Formula	Case	Theory	Average distance between the defect B atom and 2 neighboring N atoms [Å]	net μ$_{spin}$ [μ_B]
alpha-GaN	B substituting for Ga next to a Ga vacancy (B$_{\mathrm{Ga}}$–V$_{\mathrm{Ga}}$), charge -1, C1 symmetry	r²SCAN	1.617	2